| Compound | Space group | Theory | Volume [Å³ per atom] |
|---|---|---|---|
| IrAu4Zn5 | P4/mmm, tetragonal | DFT (r2SCAN) | 15 |
| L11 PtCu | R-3m, rhombohedral | DFT-PBE | 14 |